{"compound": "Ca2ZnGa", "space_group": "P4/mmm", "method": "r2SCAN meta-GGA", "Vzz(Ca) [×10²¹ V/m²]": -0.17, "ηQ(Ca)": 0.00, "magnitude of CQ(Ca) [MHz]": 0.165, "highest pure quadrupole resonance frequency of calcium [MHz]": 0.035, "Vzz(Zn) [×10²¹ V/m²]": 1.22, "ηQ(Zn)": 0.00}
{"compound": "Rb3PS4", "space_group": "Pnma, no. 62", "method": "r2SCAN+rVV10", "Vzz(P) [×10²¹ V/m²]": 0.46, "ηQ(P)": 0.76}
{"compound": "Pd2Cu6Ge", "space_group": "C2/m", "method": "r2SCAN meta-GGA", "Vzz(Pd) [×10²¹ V/m²]": -2.47, "ηQ(Pd)": 0.22, "magnitude of CQ(Pd) [MHz]": 39.5, "highest pure quadrupole resonance frequency of palladium [MHz]": 11.7, "Vzz(Ge) [×10²¹ V/m²]": -10.6, "ηQ(Ge)": 0.53}
{"compound": "C22H32MnN12O10", "space_group": "P-1, no. 2", "method": "r2SCAN+rVV10", "Vzz(Mn) [×10²¹ V/m²]": -1.70, "ηQ(Mn)": 0.72, "magnitude of CQ(Mn) [MHz]": 13.6, "highest pure quadrupole resonance frequency of manganese [MHz]": 3.77}
{"compound": "AgScSnTe3", "space_group": "P21/m, no. 11", "method": "r2SCAN+rVV10", "Vzz(Ag) [×10²¹ V/m²]": 1.27, "ηQ(Ag)": 0.73, "Vzz(Sc) [×10²¹ V/m²]": -0.92, "ηQ(Sc)": 0.62, "magnitude of CQ(Sc) [MHz]": 4.90, "highest pure quadrupole resonance frequency of scandium [MHz]": 1.01}
{"compound": "InAsS3", "space_group": "Pnma, no. 62", "method": "r2SCAN+rVV10", "Vzz(In) [×10²¹ V/m²]": 2.69, "ηQ(In)": 0.39, "magnitude of CQ(In) [MHz]": 50.1, "highest pure quadrupole resonance frequency of indium [MHz]": 8.25, "Vzz(As) [×10²¹ V/m²]": -16.2, "ηQ(As)": 0.00}
{"compound": "Ag2Ta2O7", "space_group": "Fd-3m, no. 227", "method": "r2SCAN meta-GGA", "Vzz(Ag) [×10²¹ V/m²]": 9.83, "ηQ(Ag)": 0.00, "Vzz(Ta) [×10²¹ V/m²]": 6.79, "ηQ(Ta)": 0.00, "magnitude of CQ(Ta) [MHz]": 520, "highest pure quadrupole resonance frequency of tantalum [MHz]": 111}
{"compound": "FrTiTe2", "space_group": "C2/c", "method": "r2SCAN+rVV10", "Vzz(Te) [×10²¹ V/m²]": 5.00, "ηQ(Te)": 0.71}
{"compound": "Sc3Se", "space_group": "Pnma", "method": "r2SCAN meta-GGA", "Vzz(Se) [×10²¹ V/m²]": -4.29, "ηQ(Se)": 0.98}
{"compound": "CaLaBr4", "space_group": "C2/c, no. 15", "method": "r2SCAN+rVV10", "Vzz(Ca) [×10²¹ V/m²]": -1.06, "ηQ(Ca)": 0.14, "magnitude of CQ(Ca) [MHz]": 1.05, "highest pure quadrupole resonance frequency of calcium [MHz]": 0.224, "Vzz(La) [×10²¹ V/m²]": -7.92, "ηQ(La)": 0.67}
{"compound": "TiPtGa2", "space_group": "P4/mmm, no. 123", "method": "r2SCAN meta-GGA", "Vzz(Ti) [×10²¹ V/m²]": 1.37, "ηQ(Ti)": 0.00, "magnitude of CQ(Ti) [MHz]": 8.19, "highest pure quadrupole resonance frequency of titanium [MHz]": 1.75, "Vzz(Ga) [×10²¹ V/m²]": 5.89, "ηQ(Ga)": 0.27}
{"compound": "Y8GaP3Se4", "space_group": "R-3m, no. 166", "method": "r2SCAN meta-GGA", "Vzz(Ga) [×10²¹ V/m²]": -0.51, "ηQ(Ga)": 0.00, "magnitude of CQ(Ga) [MHz]": 2.09, "highest pure quadrupole resonance frequency of gallium [MHz]": 1.04, "Vzz(P) [×10²¹ V/m²]": -0.61, "ηQ(P)": 0.80}
{"compound": "Ni12Al3Sb", "space_group": "P4/mmm", "method": "r2SCAN meta-GGA", "Vzz(Sb) [×10²¹ V/m²]": 6.27, "ηQ(Sb)": 0.00, "magnitude of CQ(Sb) [MHz]": 82.3, "highest pure quadrupole resonance frequency of antimony [MHz]": 24.7}
{"compound": "Zn4Se3S", "space_group": "P-43m, no. 215", "method": "r2SCAN meta-GGA", "Vzz(Zn) [×10²¹ V/m²]": -0.44, "ηQ(Zn)": 0.00, "magnitude of CQ(Zn) [MHz]": 1.29, "highest pure quadrupole resonance frequency of zinc [MHz]": 0.387, "Vzz(Se) [×10²¹ V/m²]": -3.06, "ηQ(Se)": 0.00}
{"compound": "CaRu2GeSi", "space_group": "I4mm, no. 107", "method": "r2SCAN meta-GGA", "Vzz(Si) [×10²¹ V/m²]": 3.80, "ηQ(Si)": 0.00}
{"compound": "ScMg2Ir", "space_group": "Cmcm", "method": "r2SCAN meta-GGA", "Vzz(Sc) [×10²¹ V/m²]": 5.92, "ηQ(Sc)": 0.67, "magnitude of CQ(Sc) [MHz]": 31.5, "highest pure quadrupole resonance frequency of scandium [MHz]": 6.44, "Vzz(Mg) [×10²¹ V/m²]": -1.79, "ηQ(Mg)": 0.91}